Calculated properties

Q: What does r²SCAN give for a Ca atom occupying a La lattice site (Ca_La) in La₄AgGa intermetallic in No. 124 (sublattice concentration 1/16)?
A: The density of states N(E) averaged over approximately E_F ± 0.4 eV is 1.173 states/eV per atom.

Task: estimate the r²SCAN result for a neutral Br vacancy (site 2 of 4) in a sheet of Nb3Br8 (33-atom cell).
Answer: density of states N(E) averaged over approximately E_F ± 0.4 eV 0.309 states/eV per atom